First-principles data

r²SCAN+rVV10 run on Ca/Zr co-substituted AlN in the layered hexagonal phase, kept flat, with cation-site fractions of 8.33% and 8.33%, respectively, epitaxial constraint: wurtzite-phase (0001), biaxial strain +3%, single quasirandom configuration, Al₄₀Ca₄Zr₄N₄₈ finished: effective coordination number around Al = 4.0, mean bond distance of Al to its bonded neighbours = 1.911 Å, effective coordination number around Ca = 4.8, mean bond distance of Ca to its bonded neighbours = 2.203 Å, effective coordination number around Zr = 4.6, mean bond distance of Zr to its bonded neighbours = 2.081 Å
r²SCAN+rVV10 run on layered hexagonal (held flat) AlN with Zr on 6.25% of the cation sites and compensating vacancies on 2.08% of the cation sites, clamped to the wurtzite phase's (0001) plane at +1% biaxial strain, one quasi-random Al44Zr3N48 cell finished: effective coordination number around Al = 3.8, mean bond distance of Al to its bonded neighbours = 1.861 Å, effective coordination number around Zr = 4.4, mean bond distance of Zr to its bonded neighbours = 2.040 Å, effective coordination number around N = 3.7, mean bond distance of N to its bonded neighbours = 1.869 Å
r²SCAN+rVV10 run on rock salt Al0.75Sc0.25N with As on 2.08% of the anion sites, stress-free, one quasi-random Al36Sc12N47As cell finished: effective coordination number around Al = 5.7, mean bond distance of Al to its bonded neighbours = 2.055 Å, effective coordination number around Sc = 5.9, mean bond distance of Sc to its bonded neighbours = 2.167 Å, effective coordination number around N = 5.7, mean bond distance of N to its bonded neighbours = 2.077 Å